Bi substituting for W in WMoN2 in Pmm2 (1 in 8) was studied in PET-OMAD-S (machine-learned potential), where its substitution energy equals 4.03 eV. The Cd_Al defect in zinc-blende AlP in F-43m, #216 (1 in 16) was studied in PET-MAD-S 1.6 (machine-learned potential), where its substitution energy equals 1.69 eV. Within PET-OMat-S (machine-learned potential), the Zn_Al defect in C11b Al2Fe (1 in 18) is found to have a substitution energy of 0.70 eV. Bi substituting for Sn in SnGe9Si2 in P3m1 (1 in 4) was studied in PET-OMat-S (machine-learned potential), where its substitution energy equals 0.72 eV. Within LDA, N substituting for C (site 1 of 5) in SiC in P3m1 (1 in 20) is found to have a substitution energy of -0.89 eV. Within PBE, the Cl_O defect in rutile-type RuO2 (1 in 16) (remark: doubtful: it includes the strain energy of another functional's geometry) is found to have a substitution energy of 2.37 eV. Si substituting for Ge (3-fold site) in Cr3Ge2 in P-6m2 (1 in 12) was studied in r2SCAN, where its substitution energy equals -0.46 eV. Within PBE, the Ag_Ca defect in In2CaO4 in I4_1/amd, #141 (1 in 4) (remark: doubtful: it includes the strain energy of another functional's geometry) is found to have a substitution energy of 6.68 eV.